DFT results

PBEsol + transition-state theory with r2SCAN vibrations run on the W vacancy on Si/W-terminated C11b WSi2(110), ideal cut (remark: the same calculation in r2SCAN missed its lab check on pure metals' adatoms; may not be converged with the cell's size; this ideal face wouldn't be stable in equilibrium) finished: log10 of the defect's own diffusion coefficient in cm²/s at 300 °C (across [-110]) = -23.8
RPBE + transition-state theory with r2SCAN vibrations run on OsSi (space group Pm-3m), interstitial osmium (remark: the same calculation in r2SCAN missed its lab check on diffusion in compounds; a lower path may exist) finished: log10 of the defect's own diffusion coefficient in cm²/s at 300 °C = -8.4
r2SCAN + transition-state theory with r2SCAN vibrations run on Si adatom on Ni/Si-terminated δ-Ni2Si(101), unreconstructed, termination with the lowest surface energy (remark: this method missed its lab check on pure metals' adatoms; a lower path may exist) finished: log10 of the defect's own diffusion coefficient in cm²/s at 300 °C (across [010]) = -13.1, log10 of the surface mass-transport diffusivity δD in cm³/s at 100 °C (across [010], stoichiometric crystal) = -31.9, log10 of the surface mass-transport diffusivity δD in cm³/s at 300 °C (across [010], stoichiometric crystal) = -23.9, log10 of the surface mass-transport diffusivity δD in cm³/s at 400 °C (across [010], stoichiometric crystal) = -21.7